* MgCd2Te3 (space group Cc, no. 9), (010) face, thickness t = 20.6 Å: HSE06 surface formation energy 0.29 J m-2